compound; case; functional; remark; thermodynamic threshold energy at 0 K [eV]
CO⁺ + SnF4 + 2e⁻ fragmentation channel of gas-phase SnF4(CO) under electron impact; -; PBE0-D3(BJ)//ωB97X-D3(BJ); not checked against measurements; 14.24
capture of a free electron by vapor-phase SiCl2(CO) with dissociation to SiCl2⁻ + CO; -; B2GP-PLYP-D3(BJ)//ωB97X-D3(BJ); not checked against measurements; -1.10
gas-phase dissociative ionization e⁻ + GaCl(NMe2)2 → GaCl(NMe2)⁺ + NMe2 + 2 e⁻; -; PBE0-D3(BJ)//ωB97X-D3(BJ); not checked against measurements; 10.19
the gas-phase dissociative ionization e⁻ + triaz → (CH3)2CHNNNC(CH3)2 + H⁺ + 2 e⁻; parent molecule: the neutral radical of the 1,3-diisopropyltriazenido ligand; PBE0-D3(BJ)//ωB97X-D3(BJ); not checked against measurements; 15.28
gas-phase electron-impact dissociative ionization e + AsOCl2 → AsOCl⁺ + Cl + 2e; -; r²SCAN-D4//ωB97X-D3(BJ); not checked against measurements; 12.13
gas-phase dissociative electron attachment e⁻ + Zr(NH2)3(NMe2) → Zr(NH2)3 + NMe2⁻; -; ωB97M-V//ωB97X-D3(BJ); not checked against measurements; 3.26
gas-phase dissociative ionization e⁻ + Hf(NMe2)(OH)3 → Hf(OH)3⁺ + NMe2 + 2 e⁻; -; ωB97M-V//ωB97X-D3(BJ); not checked against measurements; 10.35
gas-phase dissociative ionization e⁻ + BEtCl → BCl + C2H5⁺ + 2 e⁻; -; r²SCAN-D4//ωB97X-D3(BJ); not checked against measurements; 11.10
gas-phase electron-impact dissociative ionization e + MoO3 → MoO2⁺ + O + 2e; -; r²SCAN-D4//ωB97X-D3(BJ); not checked against measurements; 14.72
gas-phase dissociative electron attachment e⁻ + EtC≡CEt → CH3CHCCCH2CH3 + H⁻; parent molecule: 3-hexyne; B2GP-PLYP-D3(BJ)//ωB97X-D3(BJ); not checked against measurements; 3.15
gas-phase dissociative electron attachment e⁻ + SiMe2(SiH3) → SiMe(SiH3) + CH3⁻; -; B2GP-PLYP-D3(BJ)//ωB97X-D3(BJ); not checked against measurements; 2.90
the gas-phase dissociative electron attachment e⁻ + iPrCpH → C8H11 (SMILES C[C](C)C1=CC=CC1) + H⁻; parent molecule: 1-isopropylcyclopentadiene; PBE0-D3(BJ)//ωB97X-D3(BJ); not checked against measurements; 2.42